Computed values

LaCoSiN (space group P4/nmm)
functional: r²SCAN, from the optical spectrum
Drude plasma frequency: 3.35 eV

TiNiSi-type LaPdSn
functional: r²SCAN, from the optical spectrum
Drude plasma frequency: 2.81 eV

Pd2SbTe (space group P-6m2)
functional: r²SCAN, from the optical spectrum
Drude plasma frequency: 5.53 eV

SbSeY₂ (space group R3̄m)
functional: r²SCAN, from the optical spectrum
Drude plasma frequency: 4.41 eV

Cu7In (space group Fm-3m)
functional: r²SCAN, from the optical spectrum
Drude plasma frequency: 8.00 eV

CdNi₄Tm (space group F4̄3m)
functional: r²SCAN, from the optical spectrum
Drude plasma frequency: 3.76 eV

Ir₅V (space group Cmmm)
functional: r²SCAN, from the optical spectrum
Drude plasma frequency: 5.89 eV

CoSb₂Sc₆ (space group P6̄2m)
functional: r²SCAN+rVV10, from the optical spectrum
Drude plasma frequency: 2.01 eV

Bi₃N₂Sr₉ (space group P3̄m1)
functional: r²SCAN+rVV10, from the optical spectrum
Drude plasma frequency: 2.09 eV

AsSc₂Se (space group P6₃/mmc)
functional: r²SCAN, from the optical spectrum
Drude plasma frequency: 3.60 eV

Ba₂SnTl₃ (space group P3m1)
functional: r²SCAN, from the optical spectrum
Drude plasma frequency: 2.60 eV

SSc₅Se₄ (space group I4/m)
functional: r²SCAN, from the optical spectrum
Drude plasma frequency: 3.78 eV

Cu₇Li₂Zn₃ (space group Fmmm)
functional: r²SCAN, from the optical spectrum
Drude plasma frequency: 7.87 eV

Fe₅Sn (space group P3̄m1)
functional: r²SCAN+rVV10, from the optical spectrum
Drude plasma frequency: 5.43 eV

Pd3Te2 (space group Cmcm)
functional: r²SCAN, from the optical spectrum
Drude plasma frequency: 4.85 eV

La₂Te (space group R3̄m)
functional: r²SCAN, from the optical spectrum
Drude plasma frequency: 1.39 eV

Ba₄I₃S (space group P2/c), wavelength: 1550, thickness: 10
functional: PBEsol, from the optical spectrum
Drude plasma frequency: 2.61 eV

Pd2SnSe3 (space group P-3m1)
functional: r²SCAN+rVV10, from the optical spectrum
Drude plasma frequency: 3.69 eV

2H-NbS2 (space group P63/mmc)
functional: r²SCAN, from the optical spectrum
Drude plasma frequency: 2.88 eV

Bi₄CuLa₂ (space group P4̄m2)
functional: r²SCAN, from the optical spectrum
Drude plasma frequency: 4.83 eV

Fe₃Ge₂Zr (space group Pmmn), wavelength: 633, thickness: 10
functional: r²SCAN, from the optical spectrum
Drude plasma frequency: 2.32 eV

NdPt₄Sr (space group F4̄3m)
functional: r²SCAN, from the optical spectrum
Drude plasma frequency: 4.54 eV

LaCu3Al2 (space group Cmmm)
functional: r²SCAN, from the optical spectrum
Drude plasma frequency: 5.00 eV

Nb3P (space group P42/n)
functional: r²SCAN, from the optical spectrum
Drude plasma frequency: 2.01 eV

CaCu₂Ga₂ (space group P4/nmm)
functional: r²SCAN, from the optical spectrum
Drude plasma frequency: 5.98 eV

La₃MgO (space group Pm3̄m)
functional: r²SCAN, from the optical spectrum
Drude plasma frequency: 4.38 eV

RhScSi₂Zr (space group C2/m)
functional: r²SCAN, from the optical spectrum
Drude plasma frequency: 2.71 eV

D022 Ga₃Nb
functional: r²SCAN, from the optical spectrum
Drude plasma frequency: 2.16 eV

Bi₂La₄O (space group I4/mmm)
functional: r²SCAN, from the optical spectrum
Drude plasma frequency: 2.67 eV

B₃Nb (space group C2/c)
functional: r²SCAN, from the optical spectrum
Drude plasma frequency: 4.83 eV

ErCu2Ga2 (space group I4/mmm)
functional: r²SCAN, from the optical spectrum
Drude plasma frequency: 6.46 eV

MgPdSr (space group P2₁/c)
functional: r²SCAN, from the optical spectrum
Drude plasma frequency: 3.78 eV